When Ge–Si bond oxidation by peracetic acid in water (GeH(SiH$_{3}$)(OH)–SiH$_{3}$ cluster model of SiGe) (3 further explicit waters, etchant at 1 mol/L, multistep oxidation) is calculated with LC-ωPBE-D3(BJ)/SMD//B3LYP-D4 (remark: this method missed its lab check; the change with temperature is unreliable; ωB97M-V's barriers for Ge and SiGe are far above those from measured etch rates), the per-bond log10 TST rate (rate in s⁻¹) for 1 M etchant at T = 80 °C is -2.7.